{"compound": "the reaction Si2Cl6* → SiCl2SiCl3* + Cl* on Si-terminated Mo3Si(110) precovered with 7.4 Cl per nm²", "system": "1.35 nm² cell", "method": "harmonic transition-state theory on RPBE//rev-vdW-DF2", "remark": "the barrier may be too high, as the path starts above the reactants' lowest state; the layer rearranges into a higher form than its reference, and a lower one may exist; may be too fast, as any rise to the separated fragments isn't counted; the reactant is unbound in this method, so this means little", "log10 of the forward rate constant in s⁻¹ (200 °C)": -27.5, "log10 of the forward rate constant in s⁻¹ (300 °C)": -20.7, "log10 of the forward rate constant in s⁻¹ (400 °C)": -15.9}
{"compound": "ferroelectric orthorhombic hafnium oxide", "system": "Al_Hf–Ta_Hf center, charge -1, spin 1/2, about C1 symmetry, nucleus: Al with 6 O at 1.89 to 2.10 Å, part of the defect, 3.73 Å from the atom with the most spin", "method": "r²SCAN on HSE06 geometries", "remark": "the electron may be partly the host's own; the sign means little, as η is near 1", "quadrupole coupling eQVzz/h of ²⁷Al [MHz]": 2.12}
{"compound": "the second transition state in the aqueous cleavage of the Si-O bond of Si(OH)3-OB(OH)3⁻ (a cluster model of borosilicate glass) by HO2⁻ (keeping its O-O bond)", "system": "3 further explicit waters, etchant at 1 mol/L, associative path; at this point: Si-O breaks and 2 H transfers", "method": "ωB97M-V/SMD//B3LYP-D4", "remark": "continuum solvation is poor at so high a charge", "Si-O Wiberg bond order (bond to the leaving group)": 0.32, "intrinsic atomic orbital charge on the central Si [e]": 1.84, "intrinsic atomic orbital charge on the leaving O [e]": -0.75}
{"compound": "the reaction Al(CH3CH(CH2)CH3)Cl2* → AlCl2* + CH3CH(CH2)CH3* on Al/Ru-terminated RuAl(110)", "method": "rev-vdW-DF2", "remark": "this method missed its lab check", "activation barrier from the adsorbed reactant [eV]": 0.54, "energy of the transition state relative to the gas-phase reactant [eV]": -2.03}
{"compound": "amorphous In-Zn oxide (In:Zn = 5:1)", "system": "O atom (neighbours Zn at 1.94 Å (which has 4 O), In at 2.05 Å (5 O), In at 2.20 Å (6 O), In at 2.27 Å (6 O)), defect-free, quenched sample 7", "method": "r2SCAN", "remark": "not checked against measurements; a learned potential made the glass", "initial-state O 1s binding-energy shift (relative to its element's mean in the defect-free film) [eV]": -0.06}
{"compound": "two H atoms trapped in an O vacancy in low-density amorphous InGaZnO4 (ρ = 4.75 g/cm³)", "system": "EF − E_CBM = 0, vs. ½O2 and ½H2", "method": "HSE06", "remark": "a learned potential made the glass; not checked against measurements", "standard deviation over sites of the formation energy (charge 0) [eV]": 0.44}
{"compound": "a shorted capacitor of polar (Pca21) ZrO2 (001) between Ti-ended TiN(111) electrodes", "system": "8 cation planes thick, rock-salt TiN strained to fit the film, abrupt single-domain model, polarization counted from cubic fluorite, with 1/2 F added for each outermost cation at its top interface, polarized toward the top interface", "method": "TASK on r²SCAN+rVV10 geometries", "remark": "not checked against measurements; a band edge is near the Fermi level in r2SCAN+rVV10, so carriers may spill into the film in the reference capacitor; electrons in the film probably pin an interface's barrier in the reference capacitor", "shift of the top interface's electron barrier from the stoichiometric interface's [eV]": 0.85}
{"compound": "Ga-Zn-O in the amorphous phase (Ga:Zn at. ratio 1:2)", "system": "O atom (bonded to 1 Ga and 2 Zn; 3.60 Å from the defect) at an O vacancy holding one H (charge +1; as H on metal; the missing O was bonded to 1 Ga and 3 Zn; nearest metals Ga at 1.9 Å, Zn at 2.0 Å, Zn at 2.5 Å, Zn at 2.6 Å and Zn at 3.5 Å)", "method": "LAK on r²SCAN geometries", "remark": "such values missed their lab check; a learned potential made the glass", "quadrupole coupling C_Q of ¹⁷O [MHz]": 4.25}
{"compound": "Y_B in free-standing monolayer h-BN", "method": "dielectric-dependent range-separated hybrid r²SCAN", "remark": "the electrons may not be bound; such values missed their lab check", "transition level above valence band (0/-1) [eV]": 5.95, "transition level relative to the vacuum level (0/-1) [eV]": -1.89}
{"compound": "zirconium disilicide (ZrSi2)", "space_group": "Cmcm, orthorhombic", "system": "vacancy-mediated potassium diffusion, replacing Si, paired with a vacancy on the Si sublattice, axis lengths c < a < b", "method": "PBEsol on r²SCAN geometries", "remark": "the same calculation in r2SCAN missed its lab check", "activation energy of diffusion at a fixed vacancy concentration [eV]": 0.77}
{"compound": "amorphous In-Ga-Zn-O (In:Ga:Zn = 3:2:1)", "system": "In atom (bonded to 5 O; 3.91 Å from the defect) at interstitial H (charge -1; as H on metal; nearest metals Ga at 1.6 Å, Zn at 1.8 Å, Ga at 2.9 Å, Ga at 3.2 Å and In at 3.4 Å)", "method": "LAK on r²SCAN geometries", "remark": "such values missed their lab check, which had only other elements; a learned potential made the glass; usually not the lowest form at this charge", "quadrupole coupling C_Q of ¹¹⁵In [MHz]": 203}
{"compound": "beta-silicon carbide", "system": "B_C–P_Si center, 3C polytype, charge +1, spin 1/2, about Cs symmetry, nucleus: P with 3 C at 1.83 Å and 1 B at 1.86 Å, part of the defect, 1.86 Å from the atom with the most spin", "method": "PBEsol on HSE06 geometries", "remark": "probably depends on the cell's size", "net spin on the atom (in its Voronoi cell) [electrons]": 0.007}